Calculated properties

HSE06 gives a freestanding sheet of P$_{2}$WO$_{8}$ [P$\bar{3}$m1] (1-layer) a CBM depth below vacuum of 8.1 eV.

rVV10 predicts that a freestanding sheet of Te$_{2}$O$_{3}$F$_{2}$ [P$\bar{1}$] (1-layer) has an IP of 7.5 eV.

PBEsol gives Mn substituting for Cu in TiPt2Cu [P4/mmm] (1 in 8) a near-Fermi-level density of states (DOS, window half-width ≈ 0.4 eV) of 0.514 states/eV per atom, a near-E$_{F}$ spin polarization of -13.72 %, a total magnetic moment per cell of 3.976 μ_B and a maximum local spin moment of 3.655 μ_B.

PBEsol gives MoPt$_{3}$ [P6$_{3}$/mmc] a heat of formation of -0.3 eV per atom.

HSE06 predicts that Ba$_{2}$Bi$_{2}$S$_{5}$ [C2/m] has a heat of formation of -1.2 eV per atom.

HSE06 predicts that BaSrCo3O5 [Imm2] has a magnetic moment of 0.7 Bohr magnetons per atom.

r2SCAN gives HfNb$_{5}$Pd$_{4}$Al$_{6}$ [Amm2] a heat of formation of -0.3 eV per atom.

LDA predicts that Cu substituting for Zn in SrZn2P2 [I4/mmm] (1 in 10) (remark: doubtful: it includes the strain energy of another functional's geometry) has a substitutional energy of 0.3 eV.

HSE06 predicts that a P$_{\mathrm{O}}$ center in La$_{2}$C$_{2}$N$_{4}$O [C2/c] (1 in every 6 substituted) has a unit-cell parameter a of 13.56 Å, a b-axis length of 6.288 Å, a c-axis length of 6.284 Å, an average of the 4 shortest interatomic distances from the doping site of 2.752 Å and a lattice volume change on a per-atom basis of 3.375 %.

PBEsol gives Ni$_{2}$BiSbAsP [P2$_{1}$] a V/N of 18 Å3/atom.

PBEsol predicts that SrYAgSTe2 [Cmcm] has a V/N of 27 Å3/atom.

PBEsol gives the Ti$_{4}$MnIr (110) surface [P4/mmm] (8.5 Å thin film) an average nearest-neighbor distance ⟨d$_{NN}$⟩ of 2.492 Å, a film thickness (nucleus to nucleus) of 6.540 Å and a minimum nearest-neighbour distance of 2.411 Å.

MACE-MPA-0 (machine-learned potential) gives Sc$_{3}$Au$_{2}$Al$_{2}$Zn$_{2}$ [Cm] an arithmetic mean of the Voigt and Reuss shear moduli of 43.77 GPa, a modulus of elasticity (Hill average) of 111.7 GPa, a highest zone-center phonon frequency of the computed cell of 294.8 cm^-1, a Hill-averaged Poisson ratio of 0.276, a longitudinal acoustic velocity (polycrystalline average) of 4.441 km s⁻¹ and an aggregate shear-wave velocity V$_{S}$ of 2.469 km s⁻¹.

HSE06 gives Ge$_{47}$Se [C2] a theoretical widest gap in the density of states around E$_{F}$ of 0.625 eV and a theoretical energy separation between the highest filled and lowest empty states of 0.000 eV.

HSE06 gives a neutral v$_{\mathrm{Te}}$ center (4-fold site) in RhAgTe$_{4}$ [P2/m] (24 atoms per supercell) a near-Fermi-level density of states (DOS, window half-width ≈ 0.4 eV) of 0.274 states/eV per atom.

PBEsol gives a neutral Cu interstitial in Eu2O2S [P-3m1] (30-atom cell, from the pure elements) a ΔE$_{f}$ of 0.2 eV.